Formula	Symmetry	System	lab value	Functional	Remark	Surface energy γ [J/m2]
Co2GaGe2	P-3m1, No. 164	(0001) face, 14.1-Å-thick slab	-	r2SCAN+rVV10	doubtful: it includes the strain energy of another functional's geometry	1.42
Ru3Ga2Al	Cmmm	(010) surface, 19.0 Å film	-	r²SCAN	-	1.91
Cs2In2As2O	C2/m, No. 12	(110) face, 12.1-Å-thick slab	-	GGA-PBEsol	-	0.43
Y2Pt2Bi	P4/mbm, No. 127	(100) face, 3.9-Å-thick slab	-	r²SCAN	-	1.23
Ba3Ca	P4/mmm, No. 123	(110) face, 16.9-Å-thick slab	-	PET-OMAD-S (machine-learned potential)	-	0.25
Sr5Mg4Zn	P4/mmm, No. 123	(101) face, 15.9-Å-thick slab	-	MACE-MPA-0 (machine-learned potential)	-	0.49
CaRhSn2	Cmcm	(001) surface, 3.7 Å film	-	GGA-PBEsol	-	1.18
Bi	P63/mmc, No. 194	(0001) face, 10.4-Å-thick slab	Bi (phase not stated): mean surface energy = 0.55 J/m² (523 K, approximate value)	HSE06	doubtful: it includes the strain energy of another functional's geometry	0.27
Hf5Zn	Cmmm, No. 65	(010) face, 19.4-Å-thick slab	-	HISS	doubtful: it includes the strain energy of another functional's geometry	2.12
TlCuHfS3	Cmcm, No. 63	(110) face, 3.5-Å-thick slab	-	r2SCAN+SOC	doubtful: it includes the strain energy of another functional's geometry	0.84
HfZr2Ru3	P-3m1	(10-10) surface, 7.9 Å film	-	GGA-PBEsol	-	2.61
TiRhCu	I4mm, No. 107	(110) face, 8.9-Å-thick slab	-	r2SCAN+SOC	doubtful: it includes the strain energy of another functional's geometry	1.97
InGaBi2	C2/m, No. 12	(110) face, 8.5-Å-thick slab	-	HSE12s	doubtful: it includes the strain energy of another functional's geometry	0.38
Ta4Mo3	R-3m, No. 166	(0001) face, 13.1-Å-thick slab	-	HSE06	doubtful: it includes the strain energy of another functional's geometry	3.10
Mg3SSe2	Immm	(100) surface, 9.5 Å film	-	LDA	doubtful: it includes the strain energy of another functional's geometry	0.99
AgBiOSe	P4/nmm, No. 129	(101) face, 3.7-Å-thick slab	-	r2SCAN+D3(BJ)-ATM	-	0.60
La4GaSb	C2/c, No. 15	(100) face, 8.2-Å-thick slab	-	HSE06	doubtful: it includes the strain energy of another functional's geometry	1.02
CoGa2Al6	Immm	(001) surface, 6.2 Å film	-	GGA-PBEsol	-	1.00
Nb4CrSi3	I4/mcm, No. 140	(101) face, 4.4-Å-thick slab	-	r²SCAN	-	2.35
Na3Bi	P-3c1, No. 165	(10-11) face, 10.3-Å-thick slab	-	vdW-DF2	doubtful: it includes the strain energy of another functional's geometry	0.40
KCaClBr2	Cmcm	(100) surface, 8.4 Å film	-	r2SCAN+D3(BJ)-ATM	doubtful: it includes the strain energy of another functional's geometry	0.45
ZrTi2Ni9	R-3m, No. 166	(0001) face, 6.2-Å-thick slab	-	PET-OMAD-S (machine-learned potential)	-	2.37
ZrTaN3	Pnma, No. 62	(100) face, 8.6-Å-thick slab	-	HSE06	-	1.10
SnCoGe	F-43m, No. 216	(110) face, 18.7-Å-thick slab	-	optB88-vdW	doubtful: it includes the strain energy of another functional's geometry	0.97
BaHfS3	R-3c, No. 167	(10-10) face, 4.1-Å-thick slab	-	vdW-DF-C09	doubtful: it includes the strain energy of another functional's geometry	0.70
MgZrRh	Pnma, No. 62	(001) face, 16.3-Å-thick slab	-	r²SCAN	-	1.93
CaSb	P63/mmc	(10-10) surface, 12.3 Å film	-	GAM	doubtful: the k-mesh, or the interpolation on it, may be too coarse	0.38
MoPt3Pd3	P63/m, No. 176	(0001) face, 4.5-Å-thick slab	-	vdW-DF-cx	doubtful: it includes the strain energy of another functional's geometry	2.22
Ti6CoCu5	Cmm2, No. 35	(010) face, 19.4-Å-thick slab	-	LDA	doubtful: it includes the strain energy of another functional's geometry	1.94
Au2Ag3Cu2	Cmmm, No. 65	(110) face, 12.0-Å-thick slab	-	r2SCAN+SOC	doubtful: it includes the strain energy of another functional's geometry	1.20
AgCuAl3	I4mm	(110) surface, 11.9 Å film	-	PET-OMat-S (machine-learned potential)	-	0.99
Sc2RuGeSi	C2/m	(010) surface, 8.1 Å film	-	GGA-PBEsol	-	2.12